Computed values

The reaction HfCl4 → HfCl3* + Cl* at a full inhibitor layer of butanethiol (bound by BuSH → C4H9S* + ½ H2; 5.4 per nm²), less one molecule per cell, on bare Pt(111) slab (1.67 nm² periodic slab, gas held at 10 Pa) was studied in transition-state theory on r2SCAN+rVV10 (remark: not checked against measurements; from a constrained structure, not a true saddle; the inhibitors move aside, over an unknown barrier; the top may be a constrained point on the way into the layer; with estimated vibrations), where its log10 of the reverse rate constant in s⁻¹ at 250 °C equals 8.8.